crystal	symmetry	system	measured	functional	remark	result
MoNi$_{6}$In	P4/mmm	-	-	PET-OMat-S (machine-learned potential)	without LO-TO splitting	highest Γ-point phonon frequency 266 1/cm
10H-ZnS	P6$_{3}$mc	-	ZnS (sphalerite, F-43m): band gap = 3.7 eV (0 K)	TASK	-	calculated energy band gap 3.88 eV
CaZrTiPt$_{2}$	I-4m2	-	-	PBEsol	-	elastic stiffness c33 160.0 GPa; elastic stiffness c44 32.65 GPa; direction-averaged Drude plasma frequency 3.117 eV; Drude plasma frequency for light polarized in the basal plane 2.991 eV; intraband plasma energy for polarisation parallel to the c axis 3.355 eV; directionally averaged resistivity–mean free path product 19.95 10⁻¹⁶ Ω m²
YNbSe$_{4}$	C2/c	(010) biaxial strain, ε$_{∥}$ = +2%, ε$_{⊥}$ = 0	-	HSE06	-	calculated energy band gap 0.47 eV
Y$_{3}$LiCu$_{2}$	P4/mmm	constrained to the Y$_{3}$PdCu$_{2}$ lattice	-	r2SCAN	-	average nearest-neighbor distance ⟨d$_{NN}$⟩ 2.968 Å; average distance from the Li site to its 8 nearest neighbors 3.122 Å
CaPdAl	P4/nmm	-	-	LDA	-	N(E) within ~0.2 eV of E$_{F}$ 0.576 states/eV per atom
ScZr$_{2}$AgCu$_{2}$Al$_{3}$	Amm2	-	-	PET-OMAD-S (machine-learned potential)	-	bulk modulus B 108 GPa
Ti$_{2}$NbBi	P4/mmm	-	-	MS-B86bl	-	volume 18.9 Å³/atom
BaYAgSTe$_{2}$	Cmcm	-	-	PBEsol	-	electron effective mass m* 0.47 m0
Cu$_{3}$SbTe$_{4}$	I-42m	-	-	HSE06	-	volume 28.2 Å³/atom
TaRuPtPd	Pmmm	-	-	PET-MAD-S 1.6 (machine-learned potential)	-	bulk modulus B 227 GPa
Hf$_{2}$NbBi	P4/mmm	-	-	r2SCAN	-	N(E) within ~0.2 eV of E$_{F}$ 0.594 states/eV per atom; average electron speed at the Fermi level 4.653 10⁵ m/s
γ-TiAl	P4/mmm	-1% uniaxial strain along [001]	-	r2SCAN	-	volume 16.0 Å³/atom
TaW$_{2}$Ru	F-43m	-	-	PBEsol	-	heat of formation -0.04 eV/atom
Ag$_{2}$In$_{2}$SeS$_{3}$	C2	ε$_{biax}$ = +0.5% in the (001) plane	-	HSE06	-	distance from sulfur to the furthest atom in its first coordination sphere 2.591 Å; out-of-plane strain ε$_{⊥}$ for the (001) orientation -0.615 %
Sc5GaN6	Cm	-	-	PET-OMAD-S (machine-learned potential)	-	Hill shear modulus 47.25 GPa; Young's modulus (Voigt–Reuss–Hill average) 128.0 GPa; highest Gamma-point phonon wavenumber of the calculated cell 597.1 1/cm; ΔE$_{mix}$ vs. F-43m GaN and F-43m ScN 30.26 meV/atom; VRH Poisson's ratio 0.354; aggregate compressional wave velocity V$_{P}$ 7.398 km/s